DFT results

Crystal  Symmetry  Method  Result
LaCdSnH  P4/nmm  HSE06  calculated band gap with SOC 0.00 eV
orthorhombic Fr3MnO4  No. 44  r2SCAN+U+rVV10 shifted to the HSE06 gap  refractive index n_a at 589 nm 1.90; refractive index along the b axis at 589 nm 1.90; refractive index n in the crystallographic c direction at λ = 589 nm 1.91